Simulation summary

Formula & Method & Remark & Result \\
\hline
the reaction MoBr2* + H* → MoBr* + HBr* on Mo(321) & harmonic transition-state theory on RPBE//rev-vdW-DF2 & the path may rise further; only an estimate, as no saddle converged & log10 of the forward rate constant in s⁻¹ at 200 °C, per site at unit coverages -16.4; log10 of the forward rate constant in s⁻¹ at 300 °C, per site at unit coverages -10.8; log10 of the forward rate constant in s⁻¹ at 400 °C, per site at unit coverages -6.8; log10 of the reverse reaction rate per site in s⁻¹ at unit coverages and 300 °C 9.2 \\
CH₂C(CH)O(a) → CHC(CH)O(a) + H(a) on the Ru(10-15) facet & harmonic transition-state theory on optB88-vdW//rev-vdW-DF2 & the same calculation in rev-vdW-DF2 missed its lab check on barriers & log₁₀ of the forward rate constant k_f (s⁻¹) at 200 °C 5.6; log₁₀ of the forward rate constant k_f (s⁻¹) at 300 °C 6.9; log₁₀ of the forward rate constant k_f (s⁻¹) at 400 °C 7.9; log10 of the reverse reaction rate per site in s⁻¹ at unit coverages and 300 °C 6.3 \\